Calculated properties

Compound & Space group & Functional & Result \\
\hline
LaPdPtZn & No. 160 & r²SCAN & maximum ρλ over the transport axes 26.8 ×10⁻¹⁶ Ω m² \\
RhPd$_{8}$Au$_{2}$ & No. 12 & r²SCAN & maximum ρλ over the transport axes 12.1 ×10⁻¹⁶ Ω m²; transport spin polarization P$_{t}$ 46 % \\
Ti$_{5}$Fe$_{4}$Al & No. 123 & r²SCAN & maximum ρλ over the transport axes 30.6 ×10⁻¹⁶ Ω m²; transport spin polarization P$_{t}$ 72 % \\
V2RuGa & Immm & r²SCAN & maximum ρλ over the transport axes 31.9 ×10⁻¹⁶ Ω m² \\
La$_{8}$CoRh$_{2}$Cu & No. 10 & r²SCAN & maximum ρλ over the transport axes 33.5 ×10⁻¹⁶ Ω m²; transport spin polarization P$_{t}$ -3 % \\
chromium phosphide (CrP) & No. 62 & r²SCAN & maximum ρλ over the transport axes 119 ×10⁻¹⁶ Ω m² \\
La2MgNi3Ga4 & P-4m2 & r²SCAN & maximum ρλ over the transport axes 39.9 ×10⁻¹⁶ Ω m² \\
SrMgAu$_{2}$Ga & No. 119 & r²SCAN & maximum ρλ over the transport axes 20.4 ×10⁻¹⁶ Ω m² \\